DFT (r2SCAN) predicts that AgF3K (space group #62) has an rms displacement u_rms of F along [100] at T = 298 K of 0.161 Å, a b-axis RMS displacement of F at 298 K of 0.146 Å and a F c-axis RMS displacement at 298 K of 0.147 Å.
r2SCAN+U gives AlCrO3 (space group #148) an Al c-axis RMS displacement at 298 K of 0.056 Å, an rms thermal displacement of Al atoms normal to the c axis at 298 K of 0.054 Å, a Cr c-axis RMS displacement at 298 K of 0.050 Å, an rms thermal displacement of Cr atoms normal to the c axis at 298 K of 0.050 Å, an O c-axis RMS displacement at 298 K of 0.062 Å and an rms thermal displacement of O atoms normal to the c axis at 298 K of 0.058 Å.
DFT (r2SCAN) gives Na2GeO3 (space group Cmc21) an rms displacement u_rms of Na along [100] at T = 298 K of 0.109 Å, a b-axis RMS displacement of Na at 298 K of 0.113 Å, a Na c-axis RMS displacement at 298 K of 0.114 Å, an rms displacement u_rms of Ge along [100] at T = 298 K of 0.082 Å, a b-axis RMS displacement of Ge at 298 K of 0.079 Å and a Ge c-axis RMS displacement at 298 K of 0.075 Å.
DFT (r2SCAN) predicts that NZP-type O12P3TlZr2 has an O c-axis RMS displacement at 298 K of 0.113 Å and an rms thermal displacement of O atoms normal to the c axis at 298 K of 0.119 Å.
DFT (r2SCAN) predicts that GaMnS7Y3 (space group #173) has a S c-axis RMS displacement at 298 K of 0.088 Å and an rms thermal displacement of S atoms normal to the c axis at 298 K of 0.089 Å.
DFT (r2SCAN) predicts that O4SmTa (space group #13) has an rms displacement u_rms of Sm along [100] at T = 298 K of 0.061 Å, a b-axis RMS displacement of Sm at 298 K of 0.062 Å, a Sm c-axis RMS displacement at 298 K of 0.061 Å, an rms displacement u_rms of Ta along [100] at T = 298 K of 0.057 Å, a b-axis RMS displacement of Ta at 298 K of 0.059 Å and a Ta c-axis RMS displacement at 298 K of 0.052 Å.
r2SCAN+rVV10 gives stannite-type Cu2HgSiTe4 a Te c-axis RMS displacement at 298 K of 0.109 Å and an rms thermal displacement of Te atoms normal to the c axis at 298 K of 0.108 Å.
r2SCAN+rVV10 predicts that AgAuGa2Te4 (space group #82) has a Te c-axis RMS displacement at 298 K of 0.135 Å and an rms thermal displacement of Te atoms normal to the c axis at 298 K of 0.122 Å.
DFT (r2SCAN) gives LaMg2N4Ta (space group #31) an rms displacement u_rms of La along [100] at T = 298 K of 0.073 Å, a b-axis RMS displacement of La at 298 K of 0.093 Å, a La c-axis RMS displacement at 298 K of 0.085 Å, an rms displacement u_rms of Mg along [100] at T = 298 K of 0.082 Å, a b-axis RMS displacement of Mg at 298 K of 0.079 Å and a Mg c-axis RMS displacement at 298 K of 0.084 Å.
r2SCAN+rVV10 predicts that antiperovskite GeOSr3 (space group #62) has an rms displacement u_rms of O along [100] at T = 298 K of 0.091 Å, a b-axis RMS displacement of O at 298 K of 0.091 Å and an O c-axis RMS displacement at 298 K of 0.091 Å.
DFT (r2SCAN) predicts that nadorite (ClO2PbSb) has an rms displacement u_rms of O along [100] at T = 298 K of 0.095 Å, a b-axis RMS displacement of O at 298 K of 0.119 Å, an O c-axis RMS displacement at 298 K of 0.096 Å, an rms displacement u_rms of Cl along [100] at T = 298 K of 0.135 Å, a b-axis RMS displacement of Cl at 298 K of 0.154 Å and a Cl c-axis RMS displacement at 298 K of 0.119 Å.
DFT (r2SCAN) gives Ba2O2SeTeZn2 (space group #156) a Te c-axis RMS displacement at 298 K of 0.099 Å, an rms thermal displacement of Te atoms normal to the c axis at 298 K of 0.101 Å, a Se c-axis RMS displacement at 298 K of 0.098 Å and an rms thermal displacement of Se atoms normal to the c axis at 298 K of 0.098 Å.